Calculated properties

According to r²SCAN, Sc6Ag5Au in Cmmm has a L* of 64, an a* value of 12, a yellowness (b*) of -3 and a chroma (C*_ab) of 12.